crystal & space group & theory & shortest distance from Mo to its first shell of neighbours [Å] & longest distance from Mo to its first shell of neighbours [Å] \\
\hline
monoclinic SnMoS4 & Cm & rVV10 & 2.381 & 2.508 \\
La2CrMoO8 & C2 & GGA-PBEsol & 1.790 & 1.813 \\